Compound & System & Functional & Remark & Result \\
\hline
missing O atom with N added, near the boundary of amorphous HfO2 on amorphous In3GaZn2O8 & within non-crystalline In3GaZn2O8, 2.9 Å from interface no. 1 & DFT-HSE06 & one site in one model; includes a wider rearrangement of the stack; a lower structure may be missing; its depth differs with its charge; not checked against measurements & binding energy (positive if bound) relative to a free N atom (Fermi level at mid-gap of amorphous In3GaZn2O8) 1.89 eV \\
O-vacancy center plus extra N in the near-interface region of the Al2O3/Ge(001) structure & a-Al2O3, 0.4 Å from interface 1 = upper Ge(001) surface in contact with Al2O3 & DFT-r2SCAN & one site in one model; not checked against measurements & binding energy (positive if bound) relative to a free N atom (charge 0 before and after) 5.16 eV; binding energy (positive if bound) relative to a free N atom (Fermi level at the VBM of Ge) 5.16 eV; binding energy (positive if bound) relative to a free N atom (Fermi level at mid-gap of Ge) 5.24 eV; binding energy (positive if bound) relative to a free N atom (Fermi level at the CBM of Ge) 5.37 eV \\
V_O–N complex near the m-HfO2(001)/a-SiO2 interface & 0.5 Å from interface 2, on the monoclinic HfO2 side & DFT-r2SCAN & one site in one model; includes a wider rearrangement of the stack; not checked against measurements & binding energy (positive if bound) relative to a free N atom (charge +2 before and after) 1.36 eV; binding energy (positive if bound) relative to a free N atom (charge +1 before and after) 3.56 eV; binding energy (positive if bound) relative to a free N atom (Fermi level at the VBM of monoclinic HfO2) 1.36 eV; binding energy (positive if bound) relative to a free N atom (Fermi level at mid-gap of monoclinic HfO2) 6.38 eV \\